DFT results

* the product complex of the gas-phase protolysis Rh(hfac)(CO)2 + HCl → RhCl(CO)2 + Hhfac, singlet; Hhfac: hexafluoroacetylacetone (enol), hfac: hexafluoroacetylacetonate: r2SCAN-D4//ωB97X-D3(BJ) (remark: not checked against measurements) H$_{rel}$ (298 K, separated reactants as zero) -11.1 kJ/mol
* reactant complex of the gas-phase protolysis Ir(EtCp)(CO)2 + HCl → IrCl(CO)2 + EtCpH, singlet; EtCpH: 1-ethylcyclopentadiene: PW6B95-D3(BJ)//ωB97X-D3(BJ) (remark: not checked against measurements) H$_{rel}$ (298 K, separated reactants as zero) -27.6 kJ/mol
* reactant complex of the gas-phase abstraction Si(CH3)3(N(CH3)2) + O → Si(CH3)3(N(CH2)(CH3)) + OH, in the S = 1 spin state: r2SCAN-D4//ωB97X-D3(BJ) (remark: not checked against measurements) H$_{rel}$ (298 K, separated reactants as zero) -62.8 kJ/mol
* product adduct of the vapor-phase abstraction step RuF₅ + CH₃ → RuF₄ + CH₃F, quintet: ωB97M-V//ωB97X-D3(BJ) (remark: not checked against measurements) H$_{rel}$ (298 K, separated reactants as zero) -285.0 kJ/mol
* reactant complex (RC) of the protolysis WOCl$_4$(g) + PH$_3$(g) → WO(PH$_2$)Cl$_3$(g) + HCl(g), in the singlet electronic state: PW6B95-D3(BJ)//ωB97X-D3(BJ) (remark: not checked against measurements) H$_{rel}$ (298 K, separated reactants as zero) -43.1 kJ/mol
* entrance-channel complex of the gas-phase HfHF$_3$ + BH$_3$ → HfH$_2$F$_2$ + BH$_2$F exchange reaction, in the singlet electronic state: r2SCAN-D4//ωB97X-D3(BJ) (remark: not checked against measurements) H$_{rel}$ (298 K, separated reactants as zero) -215.0 kJ/mol
* reactant complex of the gas-phase ligand exchange Ni(acac)2 + AlH(CH3)2 → NiH(acac) + Al(acac)(CH3)2, triplet; acac: acetylacetonate: PW6B95-D3(BJ)//ωB97X-D3(BJ) (remark: not checked against measurements; a ground state's spin is unsure) H$_{rel}$ (298 K, separated reactants as zero) -116.8 kJ/mol
* the reactant complex of the gas-phase ligand exchange SiHCl2CH3 + Al(CH3)3 → SiCl2(CH3)2 + AlH(CH3)2, singlet: PBE0-D3(BJ)//ωB97X-D3(BJ) (remark: not checked against measurements) H$_{rel}$ (298 K, separated reactants as zero) -27.8 kJ/mol
* the product complex of the gas-phase protolysis PtF6 + HCl → PtClF5 + HF, triplet: PW6B95-D3(BJ)//ωB97X-D3(BJ) (remark: not checked against measurements; strong spin-orbit coupling is left out) H$_{rel}$ (298 K, separated reactants as zero) -109.0 kJ/mol
* an intermediate of the gas-phase oxidative addition Mo(CO)5 + HBr → MoHBr(CO)5, singlet, with both the old and the new bonds: ωB97M-V//ωB97X-D3(BJ) (ωB97X-V for some structures) (remark: not checked against measurements) H$_{rel}$ (298 K, separated reactants as zero) -46.9 kJ/mol
* product complex for the gas-phase ligand-exchange reaction WH$_2$F$_4$ + SiH$_4$ → WH$_3$F$_3$ + SiH$_3$F, in the singlet electronic state: ωB97M-V//ωB97X-D3(BJ) (remark: not checked against measurements) H$_{rel}$ (298 K, separated reactants as zero) -88.3 kJ/mol
* reactant complex of the gas-phase oxidative addition RhCp(CO) + HBr → RhHCpBr(CO), in the singlet electronic state: r2SCAN-D4//ωB97X-D3(BJ) (remark: not checked against measurements) H$_{rel}$ (298 K, separated reactants as zero) -81.7 kJ/mol
* reactant complex of the gas-phase oxidative addition IrCp(CO) + HBr → IrHCpBr(CO), in the S = 1 spin state: PBE0-D3(BJ)//ωB97X-D3(BJ) (remark: not checked against measurements; strong spin-orbit coupling is left out) H$_{rel}$ (298 K, separated reactants as zero) -40.2 kJ/mol
* AlH(CH$_3$)$_2$·(CH$_3$)$_3$CNH$_2$ reactant complex preceding gas-phase protolysis to AlH((CH$_3$)$_3$CNH)(CH$_3$) + CH$_4$, in the singlet electronic state: PBE0-D3(BJ)//ωB97X-D3(BJ) (remark: not checked against measurements) H$_{rel}$ (298 K, separated reactants as zero) -119.0 kJ/mol
* post-abstraction complex for MoI$_4$ + SiCl$_3$ → MoI$_3$ + SiCl$_3$I (gas phase), spin quartet: r2SCAN-D4//ωB97X-D3(BJ) (remark: not checked against measurements) H$_{rel}$ (298 K, separated reactants as zero) -67.3 kJ/mol
* reactant complex of the gas-phase abstraction Cu(hfac)(cod) + OH → Cu(cyclo[CH2CH2CHCHCH2CHCHCH])(hfac) + H2O, doublet; cod: 1,5-cyclooctadiene, hfac: hexafluoroacetylacetonate: r2SCAN-D4//ωB97X-D3(BJ) (remark: not checked against measurements) H$_{rel}$ (298 K, separated reactants as zero) -135.5 kJ/mol